First-principles data

Q: What does LAK give for a 2D slab of WTe2 (tungsten(IV) telluride) (remark: without LO-TO splitting)?
A: The highest zone-center phonon frequency is 241 cm⁻¹.

Task: estimate the DFT (PBEsol) result for rhombohedral In2GeGa2Te5 (space group R3m) ((0001) biaxial strain, ε = -1.5%) (remark: doubtful).
Answer: energy relative to the unstrained cell 2.730 meV/atom

Task: estimate the DFT (r2SCAN) result for rhombohedral Cs2O (cesium monoxide) (space group R-3m) ((0001) biaxial strain, ε = -3%).
Answer: calculated band gap 0.9 eV
As measured, unstrained Cs2O (R-3m) has a band gap of 2.0 eV.

Q: What does DFT (r2SCAN) give for La2Al3In (space group Pmm2)?
A: The density of states within about 0.2 eV of the Fermi level is 0.505 states/eV per atom.

Q: What does DFT (PBE) give for Hf2Zr2SnS10 (space group P-3m1)?
A: The calculated band gap is 0.8 eV.

Q: What does r2SCAN+rVV10 give for Lu2Pd2Sn (space group P4/mbm)?
A: The volume is 21 Å³ per atom.

Q: What does AM05 give for monoclinic NiCoO2 (space group P2/m) (remark: doubtful)?
A: The density of states within about 0.4 eV of the Fermi level is 1.028 states/eV per atom.

Task: estimate the PET-MAD-S 1.6 (machine-learned potential) result for hexagonal NbCu2N2Br (space group P-6m2) ((10-10) biaxial strain, ε = +3%).
Answer: energy relative to the unstrained cell 16.59 meV/atom and mean in-plane stress, positive in tension 6.931 GPa

Task: estimate the DFT (PBE) result for Rh3Cu (space group Pmmm).
Answer: density 11.34 g/cm³, mean distance to the nearest neighbour 2.656 Å, lattice constant a 2.706 Å, lattice constant b 3.765 Å, lattice constant c 5.351 Å and mean distance from the Rh site to its 12 nearest neighbours 2.683 Å

Task: estimate the SevenNet-0 (machine-learned potential) result for tetragonal CdMgGe (space group I-4m2) (remark: doubtful: it relaxed to a cell whose proportions differ from the given one's by over 8%).
Answer: elastic constant C11 68.64 GPa, elastic constant C12 21.64 GPa, elastic constant C13 39.72 GPa, elastic constant C33 79.58 GPa and elastic constant C44 -24.68 GPa

Task: estimate the WC result for monoclinic Zn3S2Se (space group Cc) (uniaxial ε_[100] = -2.4%, ε⊥ = 0).
Answer: calculated smallest direct gap 2.279 eV

Task: estimate the DFT (PBE) result for a 2D slab of ordered NbS0.5Se1.5 (remark: doubtful).
Answer: work function 5.7 eV